formula	space group	theory	remark	alloy formation enthalpy from the I-4m2 parent compounds LaSi₂TaO₈ and LaGe₂TaO₈ [meV atom⁻¹]
tetragonal LaSiGeTaO₈	#119	DFT-r2SCAN	doubtful: it includes the strain energy of another functional's geometry	14.52